According to r2SCAN + T-matrix and Boltzmann transport, Er on Si's site in 3C-SiC (F-43m) (neutral, 1 unpaired electron) (remark: this method missed its lab check; leaves out scattering by the defect's spin or reorientation; may not be converged in the phonon mesh) has a κ_lat(300 K) at a defect concentration of 1×10¹⁷ cm⁻³ of 500 W m⁻¹ K⁻¹, a phonon heat conductivity for 1 × 10¹⁸ defects per cubic centimetre at 300 K of 472 W m⁻¹ K⁻¹, a lattice thermal conductivity at 300 K for a defect concentration of 1 × 10¹⁹ cm⁻³ of 359 W m⁻¹ K⁻¹ and a lattice heat conductivity for 1 × 10²⁰ defects per cubic centimetre at 300 K of 158 W m⁻¹ K⁻¹.
At the HSE06 (partly with r2SCAN force constants) + T-matrix and Boltzmann transport level, a Fe interstitial defect in diamond (carbon) (q = +2, without phonon-carrier scattering) (remark: the same calculation in r2SCAN missed its lab check on dopants that give free carriers; rough, as it's largely extrapolated to long waves; from a small supercell, whose images affect the defect strongly) shows a lattice thermal conductivity at 300 K for a defect concentration of 1 × 10²¹ cm⁻³ of 77.9 W m⁻¹ K⁻¹.
According to PBEsol (partly with r2SCAN force constants) + T-matrix and Boltzmann transport, Al on Ga's site in ZnInGaO4 (R3m) (ordered model, neutral, 1e20 defects/cm³) (remark: the same calculation in r2SCAN missed its lab check; the real, disordered material conducts heat much less well) has a lattice contribution to the thermal conductivity in the c direction at 300 K of 16.5 W m⁻¹ K⁻¹.
According to r2SCAN + T-matrix and Boltzmann transport, Re on Ga's site in wurtzite GaN (P63mc) (charge +2, 2 unpaired electrons, no free-carrier scattering, 1e20 defects/cm³, averaged over directions) (remark: this method missed its lab check on dopants that give free carriers; the defect's scattering is probably a little low; leaves out scattering by the defect's spin or reorientation) has a κ_L (300 K, defect IFC perturbation only) of 156 W m⁻¹ K⁻¹.
At the r2SCAN + T-matrix and Boltzmann transport level, Au on In's site in zinc-blende InAs (F-43m) (neutral, 2 unpaired electrons, 1e20 defects/cm³) (remark: this method missed its lab check; leaves out scattering by the defect's spin or reorientation; the host's gap nearly or wholly closes in this functional; sensitive to a small gap between the defect's levels) shows a phonon thermal conductivity at 300 K with the defect's mass mismatch but unchanged force constants of 17.6 W m⁻¹ K⁻¹ and a κ_L (300 K, defect IFC perturbation only) of 10.1 W m⁻¹ K⁻¹.
At the HSE06 (partly with r2SCAN force constants) + T-matrix and Boltzmann transport level, a B-for-Si substitution in beta-silicon nitride (neutral defect, S = 1/2, concentration 1 × 10²⁰ cm⁻³, directionally averaged) (remark: the same calculation in r2SCAN missed its lab check; leaves out scattering by the defect's spin or reorientation; this method makes the pure crystal's conductivity far too high) shows a phonon thermal conductivity at 300 K with the defect's mass mismatch but unchanged force constants of 181 W m⁻¹ K⁻¹ and a κ_L (300 K, defect IFC perturbation only) of 144 W m⁻¹ K⁻¹.
According to PBEsol (partly with r2SCAN force constants) + T-matrix and Boltzmann transport, a Cl-for-O substitution in tetragonal rutile tin dioxide (q = +1, without phonon-carrier scattering, orientational average) (remark: the same calculation in r2SCAN missed its lab check on dopants that give free carriers; the defect's scattering is probably a little low) has a κ_lat(300 K) at a defect concentration of 1×10¹⁷ cm⁻³ of 38.4 W m⁻¹ K⁻¹, a phonon heat conductivity for 1 × 10¹⁸ defects per cubic centimetre at 300 K of 38.3 W m⁻¹ K⁻¹, a lattice thermal conductivity at 300 K for a defect concentration of 1 × 10¹⁹ cm⁻³ of 37.3 W m⁻¹ K⁻¹, a lattice heat conductivity for 1 × 10²⁰ defects per cubic centimetre at 300 K of 31.2 W m⁻¹ K⁻¹ and a lattice thermal conductivity at 300 K for a defect concentration of 1 × 10²¹ cm⁻³ of 16.8 W m⁻¹ K⁻¹.
At the HSE06 (partly with r2SCAN force constants) + T-matrix and Boltzmann transport level, W on Ga's site in α-Ga2O3 (R-3c) (charge +3, no free-carrier scattering, averaged over directions) (remark: the same calculation in r2SCAN missed its lab check on dopants that give free carriers; the defect's scattering is probably a little low) shows a κ_lat(300 K) at a defect concentration of 1×10¹⁷ cm⁻³ of 14.7 W m⁻¹ K⁻¹, a phonon heat conductivity for 1 × 10¹⁸ defects per cubic centimetre at 300 K of 14.6 W m⁻¹ K⁻¹, a lattice thermal conductivity at 300 K for a defect concentration of 1 × 10¹⁹ cm⁻³ of 14.1 W m⁻¹ K⁻¹, a lattice heat conductivity for 1 × 10²⁰ defects per cubic centimetre at 300 K of 11.3 W m⁻¹ K⁻¹ and a lattice thermal conductivity at 300 K for a defect concentration of 1 × 10²¹ cm⁻³ of 6.03 W m⁻¹ K⁻¹.